{"formula": "one Mn atom on free-standing pristine monolayer WSe2 in the 1H phase, under 4% biaxial tension", "xc": "HSE06+rVV10 on r2SCAN+rVV10 geometries", "remark": "not checked against measurements; assumes that the spin changes freely", "activation energy for penetration of the sheet from its lowest-energy site [eV]": 0.92}